{"compound": "GaS", "system": "sheet, +1.2% biaxial strain in its plane", "method": "r²SCAN+SOC", "E_vac − E_CBM [eV]": 3.75}